Simulation summary

We ran r2SCAN meta-GGA on La₂Zn₄AlGe₃ (space group P4̄m2, No. 115) and found that its per-atom electron population of the occupied Al(3p) states is 2.5, its Al 3p-band center vs. E_F (occupied states) is -3.43 eV, its per-atom electron population of the occupied Ge(4s) states is 1.5, its Ge 4s-band center vs. E_F (occupied states) is -9.27 eV, its per-atom electron population of the occupied Ge(4p) states is 3.5 and its Ge 4p-band center vs. E_F (occupied states) is -3.52 eV.

When Y₄N₂S₃ (space group C2/c, No. 15) is calculated with r2SCAN meta-GGA, the per-atom electron population of the occupied Y(4d) states is 1.6, the normalized first moment of the occupied Y 4d projected density of states about the VBM is -2.28 eV, the per-atom electron population of the occupied N(2p) states is 4.1, the normalized first moment of the occupied N 2p projected density of states about the VBM is -1.30 eV, the per-atom electron population of the occupied S(3p) states is 4.8 and the normalized first moment of the occupied S 3p projected density of states about the VBM is -2.40 eV.

When Cs₃RbMg₂Cl₈ (space group P3̄m1, No. 164) is calculated with r2SCAN+rVV10, the per-atom electron population of the occupied Cs(5p) states is 6.0, the normalized first moment of the occupied Cs 5p projected density of states about the VBM is -6.03 eV, the per-atom electron population of the occupied Rb(4p) states is 6.0, the normalized first moment of the occupied Rb 4p projected density of states about the VBM is -8.25 eV, the per-atom electron population of the occupied Cl(3p) states is 5.8 and the normalized first moment of the occupied Cl 3p projected density of states about the VBM is -0.80 eV.

When C5H12ClGaO (space group P21/c) is calculated with r2SCAN+rVV10, the per-atom electron population of the occupied C(2p) states is 3.2, the normalized first moment of the occupied C 2p projected density of states about the VBM is -3.52 eV, the per-atom electron population of the occupied O(2p) states is 4.7, the normalized first moment of the occupied O 2p projected density of states about the VBM is -3.11 eV, the per-atom electron population of the occupied Cl(3p) states is 5.5 and the normalized first moment of the occupied Cl 3p projected density of states about the VBM is -1.27 eV.

When KLaTeSe (space group R3m, No. 160) is calculated with r2SCAN+rVV10, the per-atom electron population of the occupied K(3p) states is 6.0, the normalized first moment of the occupied K 3p projected density of states about the VBM is -13.29 eV, the per-atom electron population of the occupied La(5d) states is 1.8, the per-atom electron population of the occupied La(4f) states is 0.2, the normalized first moment of the occupied La 4f projected density of states about the VBM is -0.85 eV and the per-atom electron population of the occupied Te(5s) states is 1.7.

When Bi₂CuIrO₈ (space group Cmmm, No. 65) is calculated with r2SCAN+U, the per-atom electron population of the occupied Bi(6s) states is 1.2, the Bi 6s-band center vs. E_F (occupied states) is -9.71 eV, the per-atom electron population of the occupied Bi(6p) states is 1.1, the Bi 6p-band center vs. E_F (occupied states) is -5.40 eV, the per-atom electron population of the occupied Cu(3d) states is 9.2 and the Cu 3d-band center vs. E_F (occupied states) is -3.80 eV.

We ran r2SCAN meta-GGA on Pd₂PtZn₅ (space group I4/mmm, No. 139) and found that its per-atom electron population of the occupied Pd(4d) states is 9.5, its Pd 4d-band center vs. E_F (occupied states) is -3.27 eV, its per-atom electron population of the occupied Pt(5d) states is 9.4, its Pt 5d-band center vs. E_F (occupied states) is -3.60 eV, its per-atom electron population of the occupied Zn(3d) states is 10 and its Zn 3d-band center vs. E_F (occupied states) is -7.65 eV.

We ran r2SCAN meta-GGA on LaZrF₇ (space group P2₁, No. 4) and found that its per-atom electron population of the occupied La(5d) states is 0.8, its normalized first moment of the occupied La 5d projected density of states about the VBM is -1.99 eV, its per-atom electron population of the occupied La(4f) states is 0.2, its normalized first moment of the occupied La 4f projected density of states about the VBM is -1.24 eV, its per-atom electron population of the occupied Zr(4d) states is 1.5 and its normalized first moment of the occupied Zr 4d projected density of states about the VBM is -2.54 eV.

When Sr₄CaAg₂ (space group P2₁/m, No. 11) is calculated with r2SCAN meta-GGA, the per-atom electron population of the occupied Ag(4d) states is 9.9 and the Ag 4d-band center vs. E_F (occupied states) is -4.94 eV.

When ScPtZn₃ (space group Pm3̄m, No. 221) is calculated with r2SCAN meta-GGA, the per-atom electron population of the occupied Sc(3d) states is 2.2, the Sc 3d-band center vs. E_F (occupied states) is -1.82 eV, the per-atom electron population of the occupied Pt(5d) states is 9.3, the Pt 5d-band center vs. E_F (occupied states) is -3.56 eV, the per-atom electron population of the occupied Zn(3d) states is 10 and the Zn 3d-band center vs. E_F (occupied states) is -7.22 eV.

We ran r2SCAN+rVV10 on BaLaS₂ (space group R3̄m, No. 166) and found that its per-atom electron population of the occupied Ba(5p) states is 6.0, its Ba 5p-band center vs. E_F (occupied states) is -14.18 eV, its per-atom electron population of the occupied La(5d) states is 2.1, its per-atom electron population of the occupied La(4f) states is 0.2, its La 4f-band center vs. E_F (occupied states) is -3.08 eV and its per-atom electron population of the occupied S(3p) states is 4.9.

We ran r2SCAN+U on MnInO₃ (space group P6₃/mmc, No. 194) and found that its per-atom electron population of the occupied Mn(3d) states is 4.9, its normalized first moment of the occupied Mn 3d projected density of states about the VBM is -3.80 eV, its per-atom electron population of the occupied In(5s) states is 0.5, its normalized first moment of the occupied In 5s projected density of states about the VBM is -6.34 eV, its per-atom electron population of the occupied In(5p) states is 0.7 and its normalized first moment of the occupied In 5p projected density of states about the VBM is -4.70 eV.

We ran r2SCAN meta-GGA on Hf₂PdPtSn₂ (space group Pm, No. 6) and found that its per-atom electron population of the occupied Sn(5s) states is 1.3, its normalized first moment of the occupied Sn 5s projected density of states about the VBM is -7.83 eV, its per-atom electron population of the occupied Sn(5p) states is 3.1 and its normalized first moment of the occupied Sn 5p projected density of states about the VBM is -2.84 eV.

When Y₆Si₂Se₃S (space group C2/m, No. 12) is calculated with r2SCAN meta-GGA, the per-atom electron population of the occupied Y(4d) states is 2.0, the per-atom electron population of the occupied Si(3p) states is 3.2, the Si 3p-band center vs. E_F (occupied states) is -1.93 eV, the per-atom electron population of the occupied Se(4p) states is 4.7, the Se 4p-band center vs. E_F (occupied states) is -4.62 eV and the per-atom electron population of the occupied S(3p) states is 4.7.

When C10H12N2O7 (space group P1) is calculated with r2SCAN+rVV10, the per-atom electron population of the occupied N(2p) states is 3.7 and the normalized first moment of the occupied N 2p projected density of states about the VBM is -5.11 eV.

When NiCu₁₂Au₃ (space group P4/mmm, No. 123) is calculated with r2SCAN meta-GGA, the per-atom electron population of the occupied Ni(3d) states is 9.0, the Ni 3d-band center vs. E_F (occupied states) is -1.40 eV, the per-atom electron population of the occupied Cu(3d) states is 9.8, the Cu 3d-band center vs. E_F (occupied states) is -2.77 eV, the per-atom electron population of the occupied Au(5d) states is 9.7 and the Au 5d-band center vs. E_F (occupied states) is -5.29 eV.

When NiTiO3 (space group P1) is calculated with r2SCAN+U, the per-atom electron population of the occupied Ni(3d) states is 8.2, the normalized first moment of the occupied Ni 3d projected density of states about the VBM is -2.80 eV, the per-atom electron population of the occupied Ti(3d) states is 1.9, the normalized first moment of the occupied Ti 3d projected density of states about the VBM is -3.80 eV, the per-atom electron population of the occupied O(2p) states is 5.0 and the normalized first moment of the occupied O 2p projected density of states about the VBM is -3.20 eV.

When PtAg₄Au₇ (space group P1̄, No. 2) is calculated with r2SCAN meta-GGA, the per-atom electron population of the occupied Pt(5d) states is 9.3, the Pt 5d-band center vs. E_F (occupied states) is -2.41 eV, the per-atom electron population of the occupied Ag(4d) states is 9.9, the Ag 4d-band center vs. E_F (occupied states) is -4.55 eV, the per-atom electron population of the occupied Au(5d) states is 9.8 and the Au 5d-band center vs. E_F (occupied states) is -4.28 eV.

We ran r2SCAN+rVV10 on Zr(HPO3)2 (space group P-3m1) and found that its per-atom electron population of the occupied Zr(4d) states is 1.7, its normalized first moment of the occupied Zr 4d projected density of states about the VBM is -3.95 eV, its per-atom electron population of the occupied H(1s) states is 1.0, its normalized first moment of the occupied H 1s projected density of states about the VBM is -3.74 eV, its per-atom electron population of the occupied P(3p) states is 1.4 and its normalized first moment of the occupied P 3p projected density of states about the VBM is -5.25 eV.

When Hf₃CBi (space group Cmcm, No. 63) is calculated with r2SCAN meta-GGA, the per-atom electron population of the occupied Bi(6p) states is 3.6 and the Bi 6p-band center vs. E_F (occupied states) is -3.91 eV.

When Pd₄GaAl₃ (space group R3̄m, No. 166) is calculated with r2SCAN meta-GGA, the per-atom electron population of the occupied Al(3p) states is 2.1 and the Al 3p-band center vs. E_F (occupied states) is -4.38 eV.

We ran r2SCAN+rVV10 on UO₂(SeO₃) (space group P2₁/m, No. 11) and found that its per-atom electron population of the occupied O(2p) states is 4.6 and its normalized first moment of the occupied O 2p projected density of states about the VBM is -2.49 eV.

When ZnRhF₇ (space group Imma, No. 74) is calculated with r2SCAN meta-GGA, the per-atom electron population of the occupied Zn(3d) states is 9.9, the normalized first moment of the occupied Zn 3d projected density of states about the VBM is -3.35 eV, the per-atom electron population of the occupied Rh(4d) states is 6.3, the normalized first moment of the occupied Rh 4d projected density of states about the VBM is -4.48 eV, the per-atom electron population of the occupied F(2p) states is 5.5 and the normalized first moment of the occupied F 2p projected density of states about the VBM is -3.20 eV.

We ran r2SCAN+rVV10 on Bi₂ScS₄Br (space group C2/m, No. 12) and found that its per-atom electron population of the occupied Bi(6s) states is 1.9, its normalized first moment of the occupied Bi 6s projected density of states about the VBM is -9.87 eV, its per-atom electron population of the occupied Bi(6p) states is 2.1, its per-atom electron population of the occupied Sc(3d) states is 1.6, its per-atom electron population of the occupied S(3p) states is 4.7 and its normalized first moment of the occupied S 3p projected density of states about the VBM is -2.18 eV.